With r2SCAN-L, we obtain for BaIn2B2O7 (space group No. 63) (at the lattice parameters of BaGa2B2O7) (remark: doubtful) a hole eff. mass (directional harmonic avg.) of 3.009 m0.